{"compound": "interstitial oxygen in amorphous indium gallium zinc oxide (In:Ga:Zn = 5:1:6)", "system": "charge 0, as a peroxide ion, with O bonded to In at 2.20 Å, In at 2.28 Å, In at 2.55 Å, and O bonded to In at 2.23 Å, In at 2.28 Å, Zn at 2.40 Å", "method": "r²SCAN", "remark": "a learned potential made the glass", "d_O–O [angstrom]": 1.500, "maximum harmonic wavenumber ν̃_max of the defect atoms, host held fixed [1/cm]": 846, "average Bader effective charge of the O in question [e]": -0.73}
{"compound": "bare Mo(110) as against amorphous SiO2 with 4.1 × 10¹⁴ OH/cm²", "system": "initial uptake of tricarbonyl(cycloheptatriene)molybdenum after the inhibitor ethanol (100 Pa; a layer with a one-molecule gap in each cell wherever it stays), precursor gas at 10 Pa", "method": "transition-state theory on optB88-vdW//r2SCAN+rVV10 (no better than guessing on published processes)", "remark": "r2SCAN+rVV10 missed its lab check on sticking probabilities; first steps on ideal surfaces, not a film's selectivity; one patch of a glass that a learned potential made; the limits are for a further step that takes 1 s or no time; the slab has a lower form; this approach missed its lab check on selectivity; uptake on Mo(110) is rough; uptake on SiO2 may be too low", "minimum log10 ratio of the uptake rate on Mo(110) to that on SiO2 at 150 °C": -14.3, "minimum log10 ratio of the uptake rate on Mo(110) to that on SiO2 at 250 °C": -10.3, "minimum log10 ratio of the uptake rate on Mo(110) to that on SiO2 at 350 °C": -9.0, "upper limit of the common logarithm of the uptake rate on Mo(110) divided by that on SiO2, 150 °C": -10.6, "upper limit of the common logarithm of the uptake rate on Mo(110) divided by that on SiO2, 250 °C": -6.6, "upper limit of the common logarithm of the uptake rate on Mo(110) divided by that on SiO2, 350 °C": -3.9}
{"compound": "an adlayer of NO on Al/Ir-terminated IrAl(110)", "system": "1.02 nm² cell", "method": "rev-vdW-DF2", "remark": "not checked against measurements; at best metastable in rev-vdW-DF2", "adsorption energy per adsorbate averaged over the adlayer, 13.7 per square nanometre, negative if bound [eV]": -1.22}
{"compound": "tungsten carbide (WC)", "space_group": "P-6m2", "system": "vacancy-mediated migration of molybdenum, substitutional on the W site, paired with a W vacancy, chemical potentials limited by the elemental phases or spontaneous vacancy formation, competing compounds neglected", "method": "r²SCAN", "remark": "this method missed its lab check; diffusion in real samples may be far faster", "activation energy of diffusion with equilibrium vacancies, W-rich [eV]": 10.43, "activation energy of diffusion with equilibrium vacancies, C-rich [eV]": 9.97}
{"compound": "Ca4Rh3H12", "space_group": "Im-3m", "system": "after r2SCAN structural relaxation", "method": "LAK + Boltzmann transport with a constant mean free path", "remark": "not checked against measurements", "transverse orbital magnetoresistance ratio averaged over three axes for field times mean free path of 100 T nm [%]": 1.4, "transverse orbital magnetoresistance ratio averaged over three axes for field times mean free path of 1000 T nm [%]": 30, "longitudinal orbital MR (three-axis average, field × mean free path = 100 T nm) [%]": 0.15, "longitudinal orbital MR (three-axis average, field × mean free path = 1000 T nm) [%]": 1.1}
{"compound": "clean tungsten (110) surface", "system": "WCl5 adsorbed on a full inhibitor layer of acetic acid (bound by AcOH → C2H3O2* + ½ H2; 7.4 per nm²), less one molecule per cell,, A = 1.48 nm², P = 10 Pa", "method": "transition-state theory on optB88-vdW//r2SCAN+rVV10", "remark": "not checked against measurements; each molecule is taken to wait as the bound ion; the adsorbed precursor is ionized, so this holds only at about one per cell; with estimated vibrations", "log10(equilibrium coverage) of the molecularly adsorbed species at 400 °C, as a fraction of sites and with reactions neglected": -3.3}
{"compound": "Li2MgIn", "space_group": "Fm-3m", "system": "r2SCAN structure", "method": "r2SCAN + spin-orbit coupling", "⟨vF⟩ [×10⁵ m/s]": 10.6}
{"compound": "α-AlF3(01-12) at its fivefold site", "system": "reaction Al(C2H5)2* + F* + C2H6(g) → Al(C2H5)3* + HF(g) at a top Al atom (originally bonded to 5 F), 1.92 nm² cell", "method": "HSE06-D3(BJ)//r2SCAN+rVV10", "remark": "not checked against measurements; a state may be metastable", "reaction energy of ligand uptake [eV]": 2.31}